| compound | system | method | remark | result |
|---|---|---|---|---|
| pristine W(110) | tetraisopropoxohafnium adsorbed on a full inhibitor layer of butanethiol (bound by BuSH → C4H9S* + ½ H2; 6.1 per nm²), 1.48 nm² periodic slab model | r²SCAN+rVV10 | - | shortest distance from the molecule's O to an inhibitor's H 2.43 Å; precursor Hf height relative to the top of the undisturbed layer (highest heavy atom) 3.7 Å; Q_Bader(adsorbate) 0.00 e |
| amorphous HfO₂ with 6.7 OH/nm² | tris(cyclopentadienyl)lanthanum adsorbed on a full inhibitor layer of (dimethylamino)trimethylsilane (bound by SiMe3(NMe2) + H* → SiC3H9* + C2H7N; 2.5 per nm²), 1.19 nm² periodic slab model | transition-state theory on r²SCAN+rVV10 | not checked against measurements; one patch of a glass that a learned potential made; with estimated vibrations | kB T² d ln k_des/dT for molecular desorption at 250 °C 1.02 eV; log10 of the prefactor of molecular desorption in s⁻¹ at 250 °C 17.6; log10[k_des,mol (s⁻¹)] at 150 °C 5.4; log10[k_des,mol (s⁻¹)] at 250 °C 7.7; log10[k_des,mol (s⁻¹)] at 350 °C 9.3 |
| pristine Ru(0001) | reaction CoCp2 → C10H9Co* + H* (by C-H scission; CoCp2 = bis(cyclopentadienyl)cobalt) at a full inhibitor layer of acetic acid (bound by AcOH → C2H3O2* + ½ H2; 7.6 per nm²), lateral cell area 1.57 nm², under 10 Pa of gas | transition-state theory on rev-vdW-DF2//r²SCAN+rVV10 | not checked against measurements; from a constrained structure, not a true saddle; the inhibitors move aside, over an unknown barrier; with estimated vibrations | common logarithm of the forward reaction rate coefficient (per second, from the adsorbed state) at 250 °C -40.8 |
| amorphous MoO₃ with 4.1 × 10¹⁴ OH/cm² (model of Mo native oxide) | dimethylbis(methylcyclopentadienyl)hafnium adsorbed, 1.46 nm² periodic slab model | HSE06-D3(BJ)//r²SCAN+rVV10 | not checked against measurements; one patch of a glass that a learned potential made | molecular adsorption energy (negative if bound) -0.94 eV |
| clean (100)-oriented TiN surface | reaction MoCl5 → MoCl4* + Cl* at a full inhibitor layer of butanoic acid (bound by nPrCOOH → C4H7O2* + ½ H2; 5.6 per nm²), lateral cell area 1.78 nm², under 10 Pa of gas | transition-state theory on r²SCAN+rVV10 | not checked against measurements; an unconfirmed saddle; each molecule is taken to wait as the bound ion; the adsorbed precursor is ionized, so this holds only at about one per cell; with estimated vibrations | activation energy for reaction out of the adsorbed state from the Arrhenius equation at 400 °C 2.31 eV; log10 of the attempt frequency for reaction from the adsorbed state in s⁻¹ at 400 °C 10.8; common logarithm of the forward reaction rate coefficient (per second, from the adsorbed state) at 400 °C -6.5; log10(forward TOF / s⁻¹) at 400 °C, without the back reaction -7.0 |
| pristine Cu(111) | reaction [C4H9S]* + HfCp2Me2 → Me* + [C4H9S]Hf(C5H5)2Me (HfCp2Me2 = bis(cyclopentadienyl)dimethylhafnium) at a full inhibitor layer of butanethiol (bound by BuSH → C4H9S* + ½ H2; 6.1 per nm²), less one molecule per cell,, 1.48 nm² periodic slab model | r²SCAN+rVV10 | not checked against measurements; a structure isn't fully relaxed; from a constrained structure, not a true saddle | apparent barrier (transition state vs. separated reactants) 3.14 eV; activation barrier from the adsorbed state 3.77 eV |
| pristine Mo(110) | reaction Mo(PhEt)2 → Mo(PhEt)* + PhEt* (Mo(PhEt)2 = bis(ethylbenzene)molybdenum) at a full inhibitor layer of butylphosphonic acid (bound by BuPO3H2 → PC4H10O3* + ½ H2; 5.9 per nm²), less one molecule per cell,, lateral cell area 1.54 nm², under 10 Pa of gas | transition-state theory on r²SCAN+rVV10 | not checked against measurements; a structure isn't fully relaxed; a surface atom is drawn up, over an unknown barrier; from a constrained structure, not a true saddle; its electronic state is in doubt; the inhibitors move aside, over an unknown barrier; the reference layer relaxed to a lower form; with estimated vibrations | common logarithm of the forward reaction rate coefficient (per second, from the adsorbed state) at 250 °C -69.5 |
| amorphous SiO₂ with 4.1 OH/nm² | reaction O-H* + HfCl4 → O-HfCl3* + HCl at a full inhibitor layer of benzoic acid (bound by PhCOOH + OH* → C7H5O2* + H2O; 3.4 per nm²), 1.45 nm² periodic slab model | r²SCAN+rVV10 | one patch of a glass that a learned potential made; the slab has a lower form | H–Cl distance between the reacting atoms in the transition state 1.33 Å; Hf–O distance between the reacting atoms in the transition state 2.06 Å; O–H distance between the reacting atoms in the transition state 1.66 Å; Hf–Cl distance between the reacting atoms in the transition state 2.68 Å |
| amorphous Al₂O₃ with 7.2 OH/nm² | reaction MoCl5 → MoCl4* + Cl* at a full inhibitor layer of (dimethylamino)dimethyl(3,3,3-trifluoropropyl)silane (bound by SiMe2(C2H4CF3)(NMe2) + H* → SiC5H10F3* + C2H7N; 1.8 per nm²), lateral cell area 1.11 nm², under 10 Pa of gas | transition-state theory on r²SCAN+rVV10 | not checked against measurements; a product has no bond to the surface, and might desorb; a surface atom is drawn up, over an unknown barrier; an unconfirmed saddle; one patch of a glass that a learned potential made; other bonds change too; the slab has a lower form; with estimated vibrations | lg(k_rev/s⁻¹), T = 400 °C 0.1 |
| amorphous Ta2O5 with 4.7 OH per nm², carrying the product of O-H* + Mo(PhEt)2 → O-Mo(PhEt)(PhEt·H)* | reaction Mo(PhEt)(PhEt·H)* + H2 → MoH(PhEt)(PhEt·H)* + H* (with that H on an atom that held the fragment), 1.27 nm² cell | r²SCAN+rVV10 | not checked against measurements; a higher saddle may lie on the way; a lower path may exist; includes a rearrangement of the surface; one patch of a glass that a learned potential made; the adsorbed and transition states count from slightly different forms of the surface; the precursor's own reaction is doubtful; the reference surface isn't in its lowest form; the slab has a lower form; the surface rearranged as it relaxed | activation barrier from the adsorbed state 1.36 eV |
| Si0.5Ge0.5(100), with OH on each dimer's Si and H on its Ge, on alternate sides of the row | reaction Ge-H* + Ru(EtCp)2 → Ge-Ru(EtCp)* + EtCpH (Ru(EtCp)2 = bis(ethylcyclopentadienyl)ruthenium), 1.22 nm² cell | r²SCAN+rVV10 | crowded by its periodic images; one random arrangement of the alloy | dTS(H–C) of the bond formed in the reaction 1.13 Å; dTS(Ru–Ge) of the bond formed in the reaction 3.89 Å; Ge–H separation at the saddle point for the bond that breaks 2.71 Å; lower bound on the saddle-point imaginary frequency 370 cm^-1 |
| amorphous Si3N4 with 4.3 NH2 and 4.3 NH per nm² | reaction C11H19O2* + H2O → Hthd + OH* at a full inhibitor layer of 2,2,6,6-tetramethyl-3,5-heptanedione (enol) (bound by Hthd + NH2* → C11H19O2* + NH3; 1.7 per nm²), 1.16 nm² cell | r²SCAN+rVV10 | one patch of a glass that a learned potential made; the slab has a lower form | lower bound on the saddle-point imaginary frequency 148 cm^-1; zero-point energy correction to the transition-state energy relative to the separated reactants 0.03 eV |